Computed values

rev-vdW-DF2 run on H2(ads) → 2 H(ads) on Mo(111) (remark: this method missed its lab check) finished: activation energy (E_a) relative to the adsorbed reactant state = 0.10 eV, apparent activation energy relative to the gas-phase reactant = -0.12 eV
r2SCAN+rVV10//rev-vdW-DF2 run on reaction Ru(cyclo[C(C(CH3)2)CHCHC(CH3)CHCH])(tmm)* → Ru(tmm)* + cyclo[C(C(CH3)2)CHCHC(CH3)CHCH]* on Ru(0001), tmm: trimethylenemethane (remark: the same calculation in rev-vdW-DF2 missed its lab check) finished: activation energy (E_a) relative to the adsorbed reactant state = 0.84 eV